Simulation summary

GeSe₂ glass, one NH3 molecule, lowest-energy site in one cell, centered 2.79 Å from the nearest atom of the pristine glass, shortest contact N–Ge 1.99 Å
functional: PBE0-D3(BJ) on r2SCAN+rVV10 geometries
remark: not checked against measurements; a learned potential made the glass; bonds of the glass change
E(host + dissolved gas) − E(host) − E(free gas): -1.22 eV

2H-WSe2 (P63/mmc) with Hf on 4.17% of the W sites (6.7×10²⁰ cm⁻³), bulk layered crystal, periodic array of neutral dopants, at the undoped r2SCAN+rVV10 lattice, no spin-orbit coupling
functional: r2SCAN on r2SCAN+rVV10 geometries
remark: not checked against measurements
doping-induced shift of the lowest level of the split conduction band edge: -0.014 eV
spectral weight (split conduction band edge, lowest level): 37 %
ΔE_C on doping, 2nd-lowest sublevel of the split edge: 0.049 eV
spectral weight of the second-lowest sublevel of the split CBM: 29 %
shift ΔE of the third-lowest CBM-derived level upon doping: 0.121 eV
SW of the third-lowest conduction-band-edge sublevel: 29 %

Ir (Fm-3m), cleavage through a sheet of W on Ir sites in the (111) plane, 3.91 W per nm² or 1 per 4 primitive cells of the plane, neutral cell, cut between atomic planes 2.22 Å apart
functional: DFT-r2SCAN
unrelaxed cleavage energy at full separation: 5.494 J/m^2

clean amorphous HfO₂ after addition of HBr at 0.8 nm⁻², recoil ejection of OH from the surface, 8.44 eV center-of-mass recoil of OH along the outward normal, with its O atom 1.17 Å below the highest atom and 2 O-Hf bonds to the substrate, cell area 1.19 nm², T = 0 K, one trajectory
functional: r2SCAN molecular dynamics
remark: a learned potential made the glass
increase in potential energy at t = 5.62 fs: 1.07 eV
increase in potential energy at t = 11.84 fs: 2.77 eV
increase in potential energy at t = 17.74 fs: 3.94 eV
increase in potential energy at t = 25.74 fs: 4.86 eV
increase in potential energy at t = 36.02 fs: 5.46 eV
increase in potential energy at t = 47.8 fs: 6.13 eV

bare diamond(100) with an (2×1) reconstruction of symmetric dimers, C atom (bonded to O and 2 C, and to C of the surface; one of 2 alike) of intact adsorbed acetylacetone (enol), θ = 0.99 nm⁻²
functional: PBEsol ΔSCF on r2SCAN+rVV10 geometries
remark: not checked against measurements; at best metastable, as a reacted form is lower
core-electron binding-energy shift of C 1s relative to C bonded to O and 2 C in Hacac vapour, C–O 1.25 Å, C–C 1.43 to 1.50 Å: -0.96 eV

bare RuAl(110), ordered monolayer of the phosphonic acid C11H25O4P (R-PO(OH)2 → RPO3H* + ½ H2, R = 11-hydroxyundecyl), 3.19 molecules per nm², 2 per cell
functional: optB88-vdW on rev-vdW-DF2 geometries
remark: not checked against measurements; r2SCAN+rVV10's magnetism here may be an artefact; noisy by about 0.05 eV
bare-substrate work function: 4.92 eV

the Σ5 (001) twist grain boundary in CsCl-type RhAl
functional: DFT-r2SCAN
remark: not checked against measurements
work of separation from the relaxed surface energies of the pristine crystal: 4.30 J/m^2
work of separation of the perfect crystal along the grain boundary planes: 5.96 J/m^2

reaction Rh(MeCp)(chd)* → Rh(MeCp)* + chd* on Rh(111) precovered with 7.6 O per nm², 1.57 nm² cell, chd: 1,3-cyclohexadiene
functional: harmonic transition-state theory on rev-vdW-DF2
remark: this method missed its lab check on clean surfaces' barriers; includes a transfer of charge that depends on the cell, and is probably overstated; the layer has a lower arrangement that the search missed; the search may have missed a lower arrangement of the layer; DFT didn't follow the whole path; may be too fast, as any rise to the separated fragments isn't counted
log10 k_fwd (s⁻¹) at 200 °C: 3.8
log10 k_fwd (s⁻¹) at 300 °C: 5.2
log10 k_fwd (s⁻¹) at 400 °C: 6.1

splitting of surface-bound SiHI₂ into adsorbed SiI₂ and one hydrogen adatom on the silicon-terminated (110) face of Mo₃Si precovered with 5.9 oxygen atoms per square nanometer, surface cell area 1.35 nm²
functional: rev-vdW-DF2
remark: this method missed its lab check on clean surfaces' barriers; the layer rearranges into a higher form than its reference, and a lower one may exist; an adsorbed state may be short-lived
reverse barrier height, E_b,rev, from products at infinite separation on the surface: 0.47 eV

a bilayer of GaSe-type GaInS2 (S-Ga-In-S from the bottom) on HfSe2 midway between AbC AccA and AbC BaaB stacking, sites lettered from the bottom, anions in capitals, strained to a common lattice
functional: optB86b-vdW
remark: not checked against measurements; sensitive to the choice of valence shells
energy relative to AbC AccA stacking: 19.44 meV per unit cell
vertical separation between the closest atomic planes of neighboring layers: 3.201 angstrom

hydroxylated β-Ga2O3(010), with 5.8 terminal OH and 5.8 bridging OH per nm², reaction O-H* + AlCl3 → O-AlCl2* + HCl (first ligand exchange), 1.37 nm² cell
functional: transition-state theory on RPBE//r2SCAN+rVV10
remark: r2SCAN+rVV10 missed its lab check on barriers; a lower path may exist; the saddle may be that of another motion
base-10 logarithm of the rate constant (s⁻¹) at 100 °C, with an intermediate as the initial state: 6.3
base-10 logarithm of the rate constant (s⁻¹) at 200 °C, with an intermediate as the initial state: 7.9
base-10 logarithm of the rate constant (s⁻¹) at 300 °C, with an intermediate as the initial state: 9.0
base-10 logarithm of the rate constant (s⁻¹) at 400 °C, with an intermediate as the initial state: 9.7

one Pt atom filling a single Al vacancy in the top atomic layer of the Al-terminated (100) facet of NiAl
functional: rev-vdW-DF2
remark: this method missed its lab check on pure metals; the clean slab may be magnetic
formation energy of substitutional Pt on the Al site (referenced to the elemental solids): -0.80 eV

galena (PbS) (#225), zirconium substitutional on lead (Zr_Pb)
functional: DD-RSH-CAM
remark: a further charge may be stable; this method missed its lab check
q_max (stable charge states): 2 e
minimum stable charge state: 0.00 e

non-crystalline InGaZnO₄ carrying 6.9 OH per nm² of surface, Ti atom (in C6H15O3Ti; bonded to 3 O, and to 2 O of the surface) of the adsorbed product of the step O-Ti(OiPr)3* + H2O → O-Ti(OH)(OiPr)2* + iPrOH (earlier: Ti(OiPr)4 binds at O-H and loses OiPr as iPrOH), θ = 0.86 nm⁻²
functional: r2SCAN+rVV10
remark: one small patch, and a learned potential made the glass; the surface is metastable, as it has a lower form; the product may have lower forms
distance from Ti to its nearest bonded O neighbour: 1.81 angstrom
longest Ti–O bond length: 2.06 angstrom
d_min(Ti_ads–O_surf): 1.78 angstrom
maximum Ti–O bond distance to the substrate: 2.00 angstrom
vertical offset Δz from the highest non-H atom of the pre-adsorption surface: 0.0 angstrom

substitutional Ga on the Si site near the interface of SiO₂ on the polar faces of GaN, 2.0 Å into amorphous SiO₂ from interface 1 (Ga face, (0001), of GaN), site bonded to 4 O
functional: DFT-HSE06
remark: one site in one model; involves a charge at which the stack's own anions bond to each other; this method missed its lab check
thermodynamic charge-state transition energy (+1/0) from the valence band top of GaN: 0.47 eV
E_C − E_t (+1/0, GaN): 2.74 eV
E(+1/0) − E_V, with E_V of amorphous SiO₂: 1.52 eV
conduction band minimum of amorphous SiO₂ minus the (+1/0) charge transition level: 5.95 eV

intermediate of the gas-phase oxidative addition MoHCp(CO)2 + CH4 → MoH2(CH3)Cp(CO)2, singlet spin state, has both the bonds the reaction breaks and those it forms, lies off the path
functional: ωB97X-D3(BJ)
C–H separation for the bond that undergoes scission in the reaction: 1.12 angstrom
C-H Mayer bond order (bond broken by the reaction): 0.85
Mo–C distance (bond formed in the reaction): 2.68 angstrom
Mayer bond order (MBO) of the Mo–C bond created during the reaction: 0.23
Mo–H distance (bond formed in the reaction): 2.10 angstrom
Mayer bond order (MBO) of the Mo–H bond created during the reaction: 0.11